DFT results

formula	system	method	remark	shortest pseudocubic lattice parameter [Å]	intermediate pseudocubic lattice constant [Å]	largest pseudocubic lattice parameter [Å]
ZrO2 + 6.25 at.% La + 6.25 at.% Nb (cation basis), orthorhombic Pbca, antipolar	in-plane lattice fixed to the polar phase's (001) plane at +2% biaxial strain, most stable orientation of this phase, one Zr28La2Nb2O64 special quasirandom structure	r2SCAN+rVV10	not checked against measurements	4.981	5.199	5.399